Computed values

amorphous ternary oxide containing indium and zinc in a mole ratio of 1 to 5, Zn atom (bonded to 4 O; 2.41 Å from the defect) at interstitial H (charge -1; as a hydroxyl; nearest metals Zn at 2.4 Å, Zn at 2.4 Å, Zn at 2.5 Å, Zn at 2.6 Å and Zn at 2.6 Å); HSE06 on r2SCAN geometries (remark: such values missed their lab check; a learned potential made the glass; it may ionize in a larger cell; metals trap two of the electrons, and in HSE06 such forms are almost never as stable as charge +1; includes a lasting rearrangement of the glass); QCC C_Q for Zn-67 -26.4 MHz
amorphous Ga-Zn oxide (Ga:Zn = 1:5), Zn atom (bonded to 3 O; to 4 O without the defect; 1.61 Å from the defect) at an O vacancy with one H 2.5 Å away (charge -1; as H on metal; the missing O was bonded to 1 Ga and 3 Zn; the metals nearest to the vacant site are Ga at 1.6 Å, Zn at 1.6 Å, Zn at 1.7 Å, Zn at 2.5 Å and Ga at 3.2 Å); r²SCAN (remark: such values missed their lab check; a learned potential made the glass; metals trap two of the electrons, and in HSE06 such forms are almost never as stable as charge +1); QCC C_Q for Zn-67 30.6 MHz; η$_Q$ 0.62
amorphous ternary oxide containing gallium and zinc in a mole ratio of 5 to 1, Zn atom (bonded to 3 O and 1 H; to 4 O without the defect; 1.73 Å from the defect) at an O vacancy holding two H (charge 0; as two H on metals; the missing O was bonded to 2 Ga and 1 Zn; nearest metals Ga at 1.7 Å, Ga at 1.9 Å, Zn at 2.0 Å, Ga at 3.0 Å and Ga at 3.2 Å); r²SCAN (remark: such values missed their lab check; a learned potential made the glass); QCC C_Q for Zn-67 24.4 MHz; η$_Q$ 0.59
amorphous indium gallium zinc oxide with an atomic ratio of In:Ga:Zn = 1:1:2, Zn atom (neighbours O at 1.92, 1.96, 2.06 and 2.09 Å; nearest metal Zn at 2.95 Å; 2.49 Å from the defect) at interstitial H (charge +1; as a hydroxyl; nearest metals Zn at 2.4 Å, Zn at 2.4 Å, Zn at 2.5 Å, In at 2.7 Å and Zn at 2.8 Å); r²SCAN (remark: such values missed their lab check; a learned potential made the glass; includes a lasting rearrangement of the glass); QCC C_Q for Zn-67 -21.2 MHz; η$_Q$ 0.69